First-principles data

triclinic Li2CuW2O8 (space group P-1), at 600 K
functional: r²SCAN
phononic part of the thermal conductivity for heat flow along the crystallographic a axis: 2.7 W/(m·K)
phonon thermal conductivity along b: 2.9 W/(m·K)
κL,c: 2.5 W/(m·K)

triclinic ZnNi9O10 (space group P-1), at 600 K
functional: r2SCAN+U
phonon thermal conductivity: 9.7 W/(m·K)
κ_lat without phonon-isotope scattering: 9.8 W/(m·K)
lattice thermal conductivity κL for 100 nm grains: 6.8 W/(m·K)
thermal diffusivity of the lattice: 2.3 mm²/s
volumetric heat capacity at constant volume: 4.26 MJ/(m³ K)
heat-capacity-weighted anharmonic linewidth (% of frequency): 4.2